Crystal  Symmetry  System  Theory  Remark  Result
bare a-InGaZnO$_{4}$  -  surface Ga atom (bonded to 3 O, and to Co of the adsorbate; 1.9 Å below the adsorbate-free surface's top heavy atom) beside intact adsorbed CoCp(CO)2, at a coverage of 0.86/nm²  r2SCAN ΔSCF on r2SCAN+rVV10 geometries  its lab check passed, but had no case like this; one small patch, and a learned potential made the glass; its calibration, in a metal, may not carry over; a bond of the surface opens  Ga 2p3/2 binding energy (referenced to the vacuum level of the adsorbate-free surface, calibrated to one measured line) 1122.55 eV
In-Ga-Zn oxide (amorphous, 1:1:2 metal atomic ratio)  -  O atom (bonded to 2 Ga and 2 Zn; 3.57 Å from the defect) at interstitial H (charge +1; as a hydroxyl; nearest metals Zn at 2.3 Å, Zn at 2.6 Å, Zn at 2.6 Å, In at 2.7 Å and In at 2.8 Å)  r2SCAN  not checked against measurements; a learned potential made the glass; without the cell's charged background, about 0.2 eV higher per unit of positive charge; with the core hole its sign may differ  ΔE$_{B}$(O 1s, initial state) with respect to the pristine-film O average 0.24 eV; initial-state O 1s core-level binding energy shift relative to the same atom in the defect-free structure -0.06 eV
a-WO$_{3}$ with 4.1 OH/nm² (W native oxide model)  -  MoCl5 adsorbed on a full inhibitor layer of butanethiol (bound by BuSH + OH* → C4H9S* + H2O; 4.1 per nm²), A = 1.46 nm² per cell  rev-vdW-DF2//r2SCAN+rVV10  not checked against measurements; one patch of a glass that a learned potential made  molecular ΔE$_{ads}$ (negative for binding) -0.55 eV
LaPdGa6  P4/mmm  r2SCAN structure  HSE06  -  G/A (ballistic) across (001) 0.257 ×10¹⁵ S/m²; G/A (ballistic) across (100) 0.477 ×10¹⁵ S/m²; G/A (ballistic) across (110) 0.451 ×10¹⁵ S/m²; G/A (ballistic) across (101) 0.444 ×10¹⁵ S/m²; G/A (ballistic) across (111) 0.436 ×10¹⁵ S/m²
(100) slab in vacuum with 12 cation layers cleaved from bulk rock-salt MgO (space group Fm-3m)  -  before adsorption  r2SCAN on r2SCAN+rVV10 geometries  not checked against measurements  surface energy γ (mean of both faces) 1.10 J m-2; energy relative to the bulk rock salt (Fm-3m) phase 99.9 meV per cation; absolute vacuum-level difference between the two surfaces 0.00 eV
neutral Zr atom interacting with a neutral Au atom in vacuum  -  most stable electronic state found, E = 0 for the dissociated atoms  scalar-relativistic LDA  not checked against measurements  interaction energy ΔE$_{int}$ at 1.4 Å 37.83 eV; interaction energy ΔE$_{int}$ at 1.5 Å 23.02 eV; interaction energy ΔE$_{int}$ at 1.6 Å 13.43 eV; interaction energy ΔE$_{int}$ at 1.8 Å 3.056 eV; interaction energy ΔE$_{int}$ at 2 Å -1.438 eV; interaction energy ΔE$_{int}$ at 2.2 Å -3.272 eV
β-Si$_{3}$N$_{4}$(0001) with 6.0 × 10^14 cm⁻² NH$_{2}$ and 6.0 × 10^14 cm⁻² NH  -  etch step (*N)2SiF2 + H2(g) → (*N)SiHF2 + *NH (H2 breaking the Si-N back bond; once the site has reacted with 1 HF; the site also has a dative bond to *NH2), surface area of 1.50 nm² per cell  rev-vdW-DF2//r2SCAN+rVV10  not checked against measurements  pre-reaction adsorption energy, negative for a bound state -0.09 eV
CuAl2  I4/mcm  (112) surface, outer planes as cut: Al/Al2Cu2/Al/Al at depths of 0.0/0.7/1.3/2.1 Å, axes: 6.0 × 6.0 × 4.9 Å  RPBE//rev-vdW-DF2  not checked against measurements  surface energy γ 1.02 J m-2